Compound; Space group; Functional; Remark; Result
Zr4InGeC2; P-6m2; r2SCAN; metallic, and in good metals electrons carry most of the heat; "Pugh ratio (K/G) 1.51; longitudinal sound velocity 6.16 km s⁻¹; transverse acoustic velocity 3.65 km s⁻¹; vm 4.04 km s⁻¹; characteristic Debye temperature Θ 463 K; κ_min 1.1 W m⁻¹ K⁻¹"
C₁₀H₁₈Cu₃N₄O₁₆P₄; No. 2; r2SCAN+rVV10; -; "valence band edge splitting ΔEv between spin channels 0.09 eV; opposite-spin conduction band edge above the CBM 0.27 eV"
CrCo₃As₄; No. 6; r2SCAN; -; "relative change in magnetic moment per unit volumetric strain, (dM/M)/(dV/V) 2.16; bulk modulus of elasticity 113 GPa"
Ho₄Ni₁₀Ga₂₁; No. 12; r2SCAN; -; "per-atom electron population of the occupied Ga(4p) states 2.2; centroid of the occupied Ga 4p PDOS (EF = 0) -3.87 eV"